First-principles data

formula; space group; theory; result
cubic Co₂PtSe₄; No. 227; DFT-r2SCAN; "ħω_p (intraband, unscreened) 2.96 eV; energy of the lowest plasmon mode 5.06 eV; solar energy absorption of an opaque layer 49 %; luminous transmittance T_lum for a 10 nm thin film 24 %; interband ε_2 averaged over 800–2500 nm 22"
orthorhombic Sc₅SeS₄; No. 71; DFT-r2SCAN; "scandium 3d occupation number per atom 2.0; E_F-referenced center of mass of the occupied Sc 3d partial DOS -3.57 eV; selenium 4p occupation number per atom 4.7; E_F-referenced center of mass of the occupied Se 4p partial DOS -5.34 eV; sulfur 3p occupation number per atom 4.8; E_F-referenced center of mass of the occupied S 3p partial DOS -5.69 eV"
tetragonal YPtCuGe₂; No. 119; DFT-r2SCAN; D(E_F) 0.33 per eV per atom
monoclinic YPt₂Zn₂; No. 11; DFT-r2SCAN; "ω_p 4.36 eV; Fermi velocity v_F (rms) 5.78 ×10⁵ m/s; bulk resistivity × electron mean free path 16.0 ×10⁻¹⁶ Ω m²; plasma frequency along the direction where it is lowest 3.21 eV; ħω_p (max) 5.28 eV; electrical resistivity times electron mean free path (ρ·λ) for transport along the best axis 11.6 ×10⁻¹⁶ Ω m²"
LaYPd4Sn2; P-6m2; DFT-r2SCAN; "modulus of rigidity (G) 39.2 GPa; Young's modulus 104 GPa; Poisson's ratio σ 0.33; density 8.77 g/cc; bulk modulus B 101 GPa; elastic anisotropy (universal index) 0.11"
La3GeSb; Cmcm; r2SCAN+rVV10; "modulus of rigidity (G) 28.7 GPa; Young's modulus 71.8 GPa; Poisson's ratio σ 0.25; density 6.29 g/cc; bulk modulus B 45.8 GPa; elastic anisotropy (universal index) 0.79"
triclinic BaAu(HF₂)F₄; No. 2; r2SCAN+SOC; r2SCAN+SOC band gap 2.91 eV
Sr2GaNbO6; I4/m; DFT-r2SCAN; "average volume of strontium atoms by Bader partitioning 15.6 Å^3; average volume of gallium atoms by Bader partitioning 6.8 Å^3; average volume of niobium atoms by Bader partitioning 8.6 Å^3; average volume of oxygen atoms by Bader partitioning 12.7 Å^3"